Computed values

formula, space group, method, result
TaTe3, Cmcm, r2SCAN+rVV10, interband ε2 (0.5 eV) 12; interband ε2 (0.75 eV) 13; interband ε2 (1 eV) 16; interband ε2 (1.25 eV) 13; interband ε2 (1.5 eV) 14; interband ε2 (2 eV) 14
Mg2PdAu2, C2/m, r2SCAN meta-GGA, "electrons per atom (filled shells, Pd 4d) 9.7; band centre from the Fermi level (filled shells, Pd 4d) -2.82 eV; electrons per atom (filled shells, Au 5d) 9.8; band centre from the Fermi level (filled shells, Au 5d) -4.84 eV"
Hf2Ni3Al5, Cmc21, r2SCAN meta-GGA, mean Bader basin volume (Hf) 14.6 Å³; mean Bader basin volume (Ni) 24.4 Å³; mean Bader basin volume (Al) 9.2 Å³
WO2, Fm-3m, r2SCAN+U, bulk over shear modulus 1.62; longitudinal sound speed 6.89 km/s; transverse sound speed 4.01 km/s; mean sound speed 4.45 km/s; Debye temperature 612 K; minimum lattice thermal conductivity 1.8 W/(m K)
RhPtCuGa, F-43m, r2SCAN meta-GGA, interband ε2 (3 eV) 13; interband ε2 (5 eV) 6.3
BiInSe2, R-3m, r2SCAN+rVV10, wavelength (dip in reflectance) 450 nm; reflectance (dip in reflectance) 51 %
C10H18N4O4S3, P-1, r2SCAN+rVV10, distance to the next valence band 0.00 eV
CaCu2GeS4, I-42m, HSE06 hybrid DFT, calculated least direct gap 2.58 eV; calculated band gap with spin-orbit coupling 2.52 eV
Y3Co2Si7, Amm2, r2SCAN meta-GGA, reflectance (450 nm) 52 %; reflectance (550 nm) 55 %; reflectance (633 nm) 51 %; reflectance (650 nm) 51 %
ordered Sr0.5Ca0.5Sn3, R-3m, r2SCAN meta-GGA, mean Bader basin volume (Sr) 20.0 Å³; mean Bader basin volume (Ca) 15.4 Å³; mean Bader basin volume (Sn) 32.4 Å³
CuCo5O8, R-3m, r2SCAN+U, density 6.02 g/cm³
Sc6CO2N3, C2/m, r2SCAN meta-GGA, field gradient Vzz (C) -0.20 ×10²¹ V/m²; field gradient's asymmetry (C) 0.48; field gradient Vzz (O) 0.09 ×10²¹ V/m²; field gradient's asymmetry (O) 0.28; quadrupole coupling size (O) 0.055 MHz; highest NQR line (O) 0.016 MHz
K4H3Cl, Cmmm, r2SCAN+rVV10 shifted to the HSE06 gap, onset of direct absorption at 1 per μm 4.77 eV; calculated onset above band gap 0.02 eV; onset of direct absorption at 10 per μm 5.04 eV; direct absorption at 589 nm 0.00 per μm; efficiency of an ideal solar cell 0.5 μm thick by direct absorption 0.0 %
AsSeBr, P21/m, HSE06 hybrid DFT, calculated band gap 1.6 eV
Rb2K2CdSb2, R-3m, r2SCAN+rVV10, distance to the next valence band 0.00 eV
Ba2Ag5In5, Pmmm, r2SCAN meta-GGA, states at the Fermi level 0.46 per eV per atom
Li2TlCrBr6, R3, r2SCAN+U+rVV10, electron density of states mass 2.5 m_e; effective density of conduction states at 300 K 9.9e+19 per cm³; distance to the next conduction band of its spin 0.12 eV; distance to the conduction bottom of the other spin 1.56 eV; hole mass 3.1 m_e; hole density of states mass 6.8 m_e
Pd3AgB, Amm2, r2SCAN meta-GGA, interband ε2 (3 eV) 8.9; interband ε2 (5 eV) 5.9
MgAgGa14, P4/mmm, r2SCAN meta-GGA, colour CIELAB (L*) 96; colour CIELAB (a*) 0.00; colour CIELAB (b*) 0.00; colour CIELAB (C*) 0.00
C20H18Cl4N8Pd2, P-1, r2SCAN+rVV10 shifted to the HSE06 gap, refractive index at long wavelengths 1.81; electronic permittivity 3.29; refractive index at 589 nm 1.86; birefringence at long wavelengths 0.231; birefringence at 589 nm 0.252; Abbe number 28
C11H9N3O2, P21, r2SCAN+rVV10 shifted to the HSE06 gap, refractive index at 589 nm (along b) 1.71; refractive index at 589 nm (at 30° from a) 1.94; refractive index at 589 nm (at 27° from c) 3.06
ScAl3, P63/mmc, r2SCAN meta-GGA, resistivity times mean free path along worst axis 22.9 ×10⁻¹⁶ Ω m²
CoNi2PtN, P4/mmm, r2SCAN meta-GGA, bulk modulus 237 GPa
HfFeCo2B, P4/mmm, r2SCAN meta-GGA, site moments (Hf) -0.19 μB; site moments (Fe) 1.09 μB; site moments (Co) 0.43 μB; site moments (B) -0.06 μB